Calculated properties

formula	case	theory	remark	result
amorphous SiO₂ with 4.1 OH per 100 Å² of surface	reaction O-[C3H9Si]* + Ru(EtCp)(dmpd) → O-Ru(EtCp)* + [C3H9Si]dmpd (Ru(EtCp)(dmpd) = (2,4-dimethylpentadienyl)(ethylcyclopentadienyl)ruthenium) at a full inhibitor layer of (dimethylamino)trimethylsilane (bound by SiMe3(NMe2) + H* → SiC3H9* + C2H7N; 2.8 per nm²), 1.45 nm² cell, gas at 10 Pa	transition-state theory on ωB97M-V//r2SCAN+rVV10	not checked against measurements; from a constrained structure, not a true saddle; one patch of a glass that a learned potential made; the final products' energy is unknown; the slab has a lower form; with estimated vibrations	log10 of the net rate per site in s⁻¹ at 150 °C, ignoring competing reactions -41.9; log10 of the net rate per site in s⁻¹ at 250 °C, ignoring competing reactions -34.2; log10 of the net rate per site in s⁻¹ at 350 °C, ignoring competing reactions -28.9
bare Ru(0001)	reaction Ru(EtCp)2 → C14H17Ru* + H* (by C-H scission; Ru(EtCp)2 = bis(ethylcyclopentadienyl)ruthenium) at a full inhibitor layer of 3-hexyne (bound by hexyne → C6H9* + ½ H2; 3.2 per nm²), less one molecule per cell,, 1.57 nm² cell, gas at 10 Pa	transition-state theory on rev-vdW-DF2//r2SCAN+rVV10	not checked against measurements; assumes that the H is carried off; with estimated vibrations	log10 of the net rate per site in s⁻¹ at 150 °C, ignoring competing reactions -3.0; log10 of the net rate per site in s⁻¹ at 250 °C, ignoring competing reactions -2.8; log10 of the net rate per site in s⁻¹ at 350 °C, ignoring competing reactions -2.5
amorphous HfO₂ with 6.7 OH per 100 Å² of surface	reaction [C4H9S]* + HfCp(NMe2)3 → NMe2* + [C4H9S]Hf(C5H5)(NMe2)2 (HfCp(NMe2)3 = (cyclopentadienyl)tris(dimethylamido)hafnium) at a full inhibitor layer of butanethiol (bound by BuSH + OH* → C4H9S* + H2O; 3.3 per nm²), less one molecule per cell,, 1.19 nm² cell, gas at 10 Pa	transition-state theory on ωB97M-V//r2SCAN+rVV10	not checked against measurements; from a constrained structure, not a true saddle; in the adsorbed product the ligand only bridges to the surface; one patch of a glass that a learned potential made; the constraint may raise the top; the products lie above the transition state; the separated products may be too high; with estimated vibrations	log10 of the net rate per site in s⁻¹ at 150 °C, ignoring competing reactions -10.4; log10 of the net rate per site in s⁻¹ at 250 °C, ignoring competing reactions -10.9; log10 of the net rate per site in s⁻¹ at 350 °C, ignoring competing reactions -8.7
clean (111) facet of Cu	reaction iPrOH → OiPr* + H* (by O-H scission; iPrOH = isopropanol), 0.88 nm² cell, gas at 10 Pa	transition-state theory on rev-vdW-DF2//r2SCAN+rVV10	this method missed its lab check on sticking probabilities; assumes that the H is carried off	log10 of the net rate per site in s⁻¹ at 150 °C, ignoring competing reactions -4.8; log10 of the net rate per site in s⁻¹ at 250 °C, ignoring competing reactions -3.7; log10 of the net rate per site in s⁻¹ at 350 °C, ignoring competing reactions -3.0; log10 of the net rate per site in s⁻¹ at 450 °C, ignoring competing reactions -2.4
clean (110) facet of W	reaction HfCl4 → HfCl3* + Cl* at a full inhibitor layer of trimethoxy(propyl)silane (bound by Si(nPr)(OMe)3 → SiC5H13O2* + CH2O* + ½ H2; 2.0 per nm²), less one molecule per cell,, 1.48 nm² cell, gas at 10 Pa	transition-state theory on rev-vdW-DF2//r2SCAN+rVV10	not checked against measurements; the product can fall back, so it assumes a further step that takes 1 s; the reference layer relaxed to a lower form; with estimated vibrations	log10 of the net rate per site in s⁻¹ at 150 °C, ignoring competing reactions 3.8; log10 of the net rate per site in s⁻¹ at 250 °C, ignoring competing reactions 3.2; log10 of the net rate per site in s⁻¹ at 350 °C, ignoring competing reactions 2.8
amorphous Al₂O₃ with 7.2 OH per 100 Å² of surface	reaction AlMe3 → AlMe2* + Me* (AlMe3 = trimethylaluminium) at a full inhibitor layer of (dimethylamino)trimethylsilane (bound by SiMe3(NMe2) + H* → SiC3H9* + C2H7N; 2.7 per nm²), 1.11 nm² cell, gas at 10 Pa	transition-state theory on HSE06-D3(BJ)//r2SCAN+rVV10	not checked against measurements; a higher saddle may lie on the way; no saddle was found; one patch of a glass that a learned potential made; the product can fall back, so it assumes a further step that takes 1 s; the products lie above the transition state; the slab has a lower form; with estimated vibrations	log10 of the net rate per site in s⁻¹ at 150 °C, ignoring competing reactions -18.4; log10 of the net rate per site in s⁻¹ at 250 °C, ignoring competing reactions -17.9; log10 of the net rate per site in s⁻¹ at 350 °C, ignoring competing reactions -17.5
amorphous Ta2O5 with 4.7 OH per nm², carrying the product of O-H* + Ru(tmm)(CO)3 → O-Ru(CO)3(tmm·H)*	reaction Ru(CO)3(tmm·H)* + H2 → RuH(CO)3(tmm·H)* + H* (with that H on an atom that held the fragment, and then RuC7H8O3 leaves to the gas), 1.27 nm² cell, gas at 10 Pa	transition-state theory on r2SCAN+rVV10	not checked against measurements; an upper limit; one patch of a glass that a learned potential made; the slab has a lower form	log10 of the net rate per site in s⁻¹ at 150 °C, ignoring competing reactions -6.8; log10 of the net rate per site in s⁻¹ at 250 °C, ignoring competing reactions -4.8; log10 of the net rate per site in s⁻¹ at 350 °C, ignoring competing reactions -3.4; log10 of the net rate per site in s⁻¹ at 450 °C, ignoring competing reactions -2.4
bare TiN(100) surface	reaction Mo(NMe2)4 → C8H23MoN4* + H* (by C-H scission, on the surface's metal atoms; Mo(NMe2)4 = tetrakis(dimethylamido)molybdenum) at a full inhibitor layer of butanethiol (bound by BuSH → C4H9S* + ½ H2; 5.6 per nm²), 1.78 nm² cell, gas at 10 Pa	transition-state theory on r2SCAN+rVV10	not checked against measurements; from a constrained structure, not a true saddle; its electronic state is in doubt; the final products' energy is unknown; the reference layer relaxed to a lower form; with estimated vibrations	log10 of the net rate per site in s⁻¹ at 150 °C, ignoring competing reactions -73.6; log10 of the net rate per site in s⁻¹ at 250 °C, ignoring competing reactions -60.8; log10 of the net rate per site in s⁻¹ at 350 °C, ignoring competing reactions -52.1
β-Si3N4(0001) with 6.0 OH and 6.0 NH per nm²	reaction O-H* + HfCp(OMe)3 → O-Hf(C5H5)(OMe)2* + MeOH (HfCp(OMe)3 = (cyclopentadienyl)trimethoxohafnium), 1.50 nm² cell, gas at 10 Pa	transition-state theory on rev-vdW-DF2//r2SCAN+rVV10	this method missed its lab check on sticking probabilities; the slab has a lower form	log10 of the net rate per site in s⁻¹ at 150 °C, ignoring competing reactions 3.6; log10 of the net rate per site in s⁻¹ at 250 °C, ignoring competing reactions 2.1; log10 of the net rate per site in s⁻¹ at 350 °C, ignoring competing reactions 1.0; log10 of the net rate per site in s⁻¹ at 450 °C, ignoring competing reactions 0.2
Si(100)-(2×1):H with one H per dimer atom	reaction Ru(PhEt)(Et-chd) → Ru(PhEt)* + Et-chd (Ru(PhEt)(Et-chd) = (1-ethyl-1,4-cyclohexadiene)(ethylbenzene)ruthenium), 1.18 nm² cell, gas at 10 Pa	transition-state theory on HSE06-D3(BJ)//r2SCAN+rVV10	r2SCAN+rVV10 missed its lab check on sticking probabilities; a lower path may exist; from a constrained structure, not a true saddle; other bonds change too; with estimated vibrations	log10 of the net rate per site in s⁻¹ at 150 °C, ignoring competing reactions -1.0; log10 of the net rate per site in s⁻¹ at 250 °C, ignoring competing reactions -1.6; log10 of the net rate per site in s⁻¹ at 350 °C, ignoring competing reactions -2.0; log10 of the net rate per site in s⁻¹ at 450 °C, ignoring competing reactions -2.2
clean (110) facet of Mo	reaction NMe3 → C3H8N* + H* (by C-H scission; NMe3 = trimethylamine), 1.12 nm² cell, gas at 10 Pa	transition-state theory on rev-vdW-DF2//r2SCAN+rVV10	this method missed its lab check on sticking probabilities; assumes that the H is carried off	log10 of the net rate per site in s⁻¹ at 150 °C, ignoring competing reactions 4.5; log10 of the net rate per site in s⁻¹ at 250 °C, ignoring competing reactions 4.5; log10 of the net rate per site in s⁻¹ at 350 °C, ignoring competing reactions 4.4; log10 of the net rate per site in s⁻¹ at 450 °C, ignoring competing reactions 4.2
hydroxylated m-ZrO₂(1̄11) surface (4.5 bridging OH/nm²)	reaction Ru(tmm)(CO)3 → Ru(tmm)(CO)2* + CO (Ru(tmm)(CO)3 = tricarbonyl(trimethylenemethane)ruthenium) at a full inhibitor layer of acetylacetone (enol) (bound by Hacac + OH* → C5H7O2* + H2O; 3.0 per nm²), 1.33 nm² cell, gas at 10 Pa	transition-state theory on ωB97M-V//r2SCAN+rVV10	not checked against measurements; from a constrained structure, not a true saddle; the final products' energy is unknown; with estimated vibrations	log10 of the net rate per site in s⁻¹ at 150 °C, ignoring competing reactions -43.9; log10 of the net rate per site in s⁻¹ at 250 °C, ignoring competing reactions -35.7; log10 of the net rate per site in s⁻¹ at 350 °C, ignoring competing reactions -30.0
clean (111) facet of Pt	reaction Hf(MeCp)2Me2 → Hf(MeCp)2Me* + Me* (Hf(MeCp)2Me2 = dimethylbis(methylcyclopentadienyl)hafnium), 1.07 nm² cell, gas at 10 Pa	transition-state theory on rev-vdW-DF2//r2SCAN+rVV10	this method missed its lab check on sticking probabilities; a lower, reacted state exists; its electronic state is in doubt; with estimated vibrations	log10 of the net rate per site in s⁻¹ at 150 °C, ignoring competing reactions 4.1; log10 of the net rate per site in s⁻¹ at 250 °C, ignoring competing reactions 4.1; log10 of the net rate per site in s⁻¹ at 350 °C, ignoring competing reactions 4.0; log10 of the net rate per site in s⁻¹ at 450 °C, ignoring competing reactions 2.4